Computed values

PBEsol run on Mg2ZrTiO6 in Fm-3m (remark: doubtful) finished: directional harmonic mean hole mass ⟨1/m_h*⟩⁻¹ = 1.521 m_e
PBE run on ReSeTe, freestanding sheet (remark: without LO-TO splitting) finished: highest Γ-point phonon frequency = 249 cm-1